Relaxed structures from a DFT study of a free-standing (100) film of 8 cation layers cut from tetragonal (P42/nmc) Hf0.5Zr0.5O2; indexed on a 3.6 × 3.6 × 5.2 Å cell, Hf and Zr in alternate planes, with 3 × (O replaced by 2 F) on each face per 37 Å² cell

They can include metastable forms, forms that only their symmetry keeps from distorting, and reference structures, such as a clean host or a free molecule. Many lattices were held, and may come from another functional. Learned potentials proposed many of the starting structures, and made any amorphous part.

A film (12 F, 8 Hf, 26 O and 8 Zr atoms), relaxed in r2SCAN+rVV10:
54
Lattice="5.1805 0 0 0 7.1601 0 0 0 30.7" pbc="T T F"
F 2.812 3.634 7.006
F 2.517 7.137 7.134
F 0.382 0.504 8.71
F 3.817 5.451 8.734
F 0.563 2.901 8.771
Zr 2.554 3.681 8.86
Hf 2.365 7.053 9.009
O 3.141 1.778 9.279
O 1.406 5.273 9.422
Hf 4.901 1.737 10.393
O 3.876 3.786 10.678
O 3.769 6.997 10.712
Zr 0.027 5.499 10.893
O 1.163 0.286 10.97
F 1.281 3.156 11.007
O 4.309 1.845 12.37
O 1.587 5.291 12.354
Zr 2.642 0.017 12.585
Hf 2.815 3.563 12.596
O 4.156 5.389 12.716
O 1.865 1.829 13.033
Zr 0.153 1.805 14.344
O 1.204 7.038 14.299
O 3.822 0.117 14.378
O 3.822 3.513 14.365
O 1.226 3.689 14.439
Hf 0.104 5.346 14.445
Hf 2.724 0.024 16.082
O 1.654 1.734 16.093
O 4.301 1.879 16.199
Zr 2.679 3.532 16.187
O 1.65 5.439 16.226
O 4.19 5.354 16.165
O 1.097 3.594 17.844
O 3.65 0.141 17.899
Zr 0.075 5.338 17.933
Hf 0.016 1.791 18.103
O 3.714 3.508 18.061
O 1.065 7.131 18.103
O 1.64 1.884 19.545
O 4.089 5.5 19.623
Zr 2.591 0.063 19.656
Hf 2.7 3.574 19.828
O 4.134 1.649 19.917
O 1.531 5.297 19.932
F 0.865 0.17 21.303
Hf 0.017 5.301 21.416
F 1.098 3.434 21.542
O 3.861 3.754 21.487
F 3.649 6.817 21.633
Zr 4.657 1.842 22.029
F 2.875 1.715 22.671
F 0.305 5.542 23.273
F 0.342 1.75 23.694

A film (12 F, 8 Hf, 26 O and 8 Zr atoms), relaxed in r2SCAN+rVV10:
54
Lattice="5.1805 0 0 0 7.1601 0 0 0 30.8" pbc="T T F"
F 2.679 3.521 6.985
F 2.544 7.089 7.115
F 0.402 0.448 8.696
F 0.511 2.851 8.742
F 3.774 5.331 8.671
Zr 2.515 3.603 8.846
Hf 2.38 6.969 8.987
O 3.138 1.712 9.253
O 1.361 5.215 9.371
Hf 4.894 1.653 10.352
O 3.785 6.895 10.648
O 3.906 3.727 10.718
Zr 0.041 5.418 10.887
O 1.183 0.236 10.983
F 1.33 3.024 10.951
O 1.635 5.192 12.197
O 4.185 1.691 12.291
Hf 2.817 3.537 12.607
Zr 2.634 7.108 12.585
O 4.12 5.421 12.771
O 1.791 1.818 13.063
Zr 0.115 1.751 14.197
O 1.306 6.845 14.244
O 3.958 3.374 14.328
O 3.883 0.2 14.523
O 1.319 3.824 14.487
Hf 5.08 5.355 14.6
O 3.547 5.301 15.948
O 1.058 1.624 16.012
Hf 2.519 0.013 16.201
Zr 2.442 3.597 16.234
O 1.049 5.57 16.44
O 3.551 1.89 16.496
Hf 5.079 1.828 17.848
O 3.886 6.985 17.878
O 1.288 3.379 17.968
O 1.343 0.335 18.205
O 3.946 3.806 18.176
Zr 0.136 5.413 18.286
O 1.764 5.357 19.493
O 4.23 1.678 19.681
Zr 2.732 0.076 19.761
Hf 2.84 3.668 19.925
O 4.185 5.665 20.097
O 1.798 1.943 20.312
F 1.061 6.975 21.373
Zr 0.192 1.953 21.577
O 4.043 3.506 21.553
F 1.23 3.991 21.584
F 3.895 0.412 21.832
Hf 4.8 5.433 22.139
F 3.032 5.499 22.819
F 0.667 1.802 23.394
F 0.461 5.591 23.815
